Computed values

| Formula | Space group | Method | Remark | Result |
|---|---|---|---|---|
| Sc (0001)/CaF2 (111) | - | r2SCAN+rVV10 with HSE06 band edges | - | n-type Schottky barrier height 1.95 eV |
| amorphous ZrO2 covered by Pt3La | - | r2SCAN | a learned potential made the glass | vacuum work function of the separated metal slab 3.10 eV; unrelaxed work of separation 2.52 J/m² |
| Pm-3m NdCd(111) on P42/mnm ZnF2(101), fit 2 | - | r2SCAN+rVV10 | - | minimum distance across the interface d_min 2.25 Å; interface dipole potential -1.80 eV |
| Ge/MgS (substrate: GaAs(110)) | - | HSE06 + SOC | this method failed a lab check: barrier for electrons | conduction band lineup (MgS measured from Ge) 0.505 eV |
| In (101) grown on SrSnO3 (010), fit 3 | - | r2SCAN+rVV10 | this method failed a lab check: work of separation | W_sep 1.16 J/m² |
| LiCl (100)/YN (100), fit 2 | - | r2SCAN+rVV10 with HSE06 band edges | - | valence band lineup (LiCl measured from YN) -4.01 eV; conduction band lineup (LiCl measured from YN) 2.82 eV |
| LaTe (100) deposited on MgO (100), fit 2 | - | r2SCAN+rVV10 with HSE06 band edges | this method failed a lab check: a barrier's change between two metals on one substrate | n-type Schottky barrier height 3.04 eV; p-type Schottky barrier height 3.66 eV |
| Ti3Si2 | P4/mbm | r2SCAN | - | ρ_calc 4.38 g/cm3; E_hull (compound itself excluded from the hull) 13 meV atom⁻¹; crystal binding energy relative to isolated atoms 5.47 eV per atom; N(EF) 0.75 per eV per atom |
| MgTiO3 (01-12)/GdScO3 (110) | - | r2SCAN+rVV10 with HSE06 band edges | 4f levels left out | valence band lineup (MgTiO3 measured from GdScO3) -0.704 eV; conduction band lineup (MgTiO3 measured from GdScO3) -1.72 eV |
| BeSe (100)/hexagonal GaN (10-10), fit 2 | - | r2SCAN+rVV10 with HSE06 band edges | - | valence band lineup (BeSe measured from GaN) 0.731 eV; conduction band lineup (BeSe measured from GaN) 0.867 eV |
| amorphous SiO2 covered by Ga3Ba | - | r2SCAN with HSE06 band edges | a learned potential made the glass; doubtful | p-type Schottky barrier height 6.43 eV |
| β-Al0.25Ga1.75O3/β-Al1.5Ga0.5O3 on β-Al0.5Ga1.5O3(010) | - | a dielectric-dependent hybrid + SOC | - | conduction band lineup (β-Al1.5Ga0.5O3 measured from β-Al0.25Ga1.75O3) 1.24 eV; computed band gap of β-Al0.25Ga1.75O3 5.38 eV; computed band gap of β-Al1.5Ga0.5O3 6.78 eV |